amorphous SiO2 with 4.1 OH per nm², pentakis(dimethylamido)tantalum adsorbed on a full inhibitor layer of bis(dimethylamino)dimethylsilane (bound by SiMe2(NMe2)2 + H* → SiC4H12N* + C2H7N; 2.1 per nm²), 1.45 nm² cell
functional: HSE06-D3(BJ)//r²SCAN+rVV10
remark: not checked against measurements; one patch of a glass that a learned potential made; the slab has a lower form
molecular ΔE_ads (negative for binding): -0.88 eV

clean W(110) surface, trimethoxy(propyl)silane adsorbed, surface cell area 1.13 nm²
functional: rev-vdW-DF2//r²SCAN+rVV10
remark: this method missed its lab check on desorption; the adsorbed molecule has a nearly broken bond
molecular ΔE_ads (negative for binding): -2.03 eV

clean Ru(0001) surface, H2O adsorbed on a full inhibitor layer of benzaldehyde (bound by benzaldehyde → C7H5O* + ½ H2; 2.5 per nm²), surface cell area 1.57 nm²
functional: optB88-vdW//r²SCAN+rVV10
remark: r2SCAN+rVV10 missed its lab check on layers' densities and losses; includes a rearrangement of the surface
molecular ΔE_ads (negative for binding): -0.60 eV

amorphous Si3N4 with surface densities of 4.3 NH2 and 4.3 NH per nm², tetrakis(ethylmethylamido)hafnium adsorbed on a full inhibitor layer of acetic acid (bound by AcOH + NH2* → C2H3O2* + NH3; 4.3 per nm²), less one molecule per cell,, surface cell area 1.16 nm²
functional: HSE06-D3(BJ)//r²SCAN+rVV10
remark: not checked against measurements; crowded by its periodic images; one patch of a glass that a learned potential made; the slab has a lower form
molecular ΔE_ads (negative for binding): -1.16 eV